Task: estimate the DFT-HSE06 result for Ti on Si's site in 4H-SiC (space group P63mc) (4H polytype, charge -1, spin 1/2, on the quasi-cubic site of Si, about C1 symmetry, nucleus: Si with 4 C at 1.83 to 1.90 Å, 3.15 Å from the atom with the most spin) (remark: not fully relaxed; sensitive to the k-mesh; the isotropic part lacks core polarization).
Answer: Fermi-contact hyperfine coupling a for silicon-29 -21.2 MHz and b(²⁹Si) (A∥ = a + 2b) -1.18 MHz